Within r2SCAN on r2SCAN+rVV10 geometries, a free-standing (001) film of 6 cation layers cut from monoclinic (P21/c) ZrO2 (2×1 cell, bare, doped with 1 Hf for Zr per 54 Å² cell, dopants in the outermost cation layer) (remark: the same calculation in r2SCAN+rVV10 missed its lab check) is found to have a segregation energy from the film's middle (negative if favorable) of 0.058 eV per Hf.